{"formula": "ZrTeSe", "case": "ultrathin sheet", "xc": "PW91", "remark": "doubtful: it includes the strain energy of another functional's geometry", "energy of mixing from ZrSe2 and ZrTe2 as such sheets [meV/atom]": 7.163}